1. NiIr2Zn5 (I4/mmm): r²SCAN Bader volume averaged over Ni sites 12.5 Å^3, Bader volume averaged over Ir sites 18.8 Å^3, Bader volume averaged over Zn sites 11.0 Å^3
2. rhombohedral intermetallic Ti₂V₃Mn (R3̄m): r²SCAN plasma frequency 3.48 eV, rms band velocity at the Fermi level 2.38 ×10⁵ m/s, ρλ 10.5 ×10⁻¹⁶ Ω m², minimum plasma energy ħω_p 3.18 eV, maximum plasma energy ħω_p 3.62 eV, resistivity scaling figure of merit ρλ for the best axis 9.93 ×10⁻¹⁶ Ω m²
3. LaMg2Ag (Cmcm): r²SCAN elastic modulus c44 22.0 GPa, elastic modulus c55 42.5 GPa, elastic modulus c66 25.9 GPa
4. tetragonal intermetallic FePdPtAg (P4mm): r²SCAN CIE L* 80, redness (a*) 2, b* (CIELAB color) -4, C* (CIELAB color) 4